Computed values

At the r2SCAN+rVV10 level, K5Ti3O6F5 (space group P21) shows a minimum principal strain per unit electric field along the polar axis of -5.0 pC/N, a maximum thickness-shear electromechanical coupling coefficient k² of 80.2 %, a maximum effective transverse piezoelectric coefficient e31,f of 5.34 C/m² and a maximum energy harvesting figure of merit e31,f²/ε of 64.1 GPa.